Computed values

According to r2SCAN+rVV10, cubic Dy2O3(110)/tetragonal CsAuCl3(112) has a work of separation of 0.411 J/m², a shortest distance across of 2.77 Å and an interface dipole of -0.819 eV.

According to r2SCAN+rVV10, orthorhombic BaBr2(101)/tetragonal CaCrO4(110) has a work of separation of 0.432 J/m², a shortest distance across of 2.60 Å and an interface dipole of 0.627 eV.

According to r2SCAN+rVV10 with HSE06 band edges, the tetragonal KAlF4(001)/orthorhombic BiGaO3(100) interface has a valence offset (film less substrate) of -2.99 eV and a conduction offset (film less substrate) of 3.77 eV.

According to r2SCAN+rVV10, Cmc21 Sr2Nb2O7(010) on Fd-3m Ge(110) has a work of separation of 0.766 J/m², a shortest distance across of 1.99 Å and an interface dipole of -1.04 eV.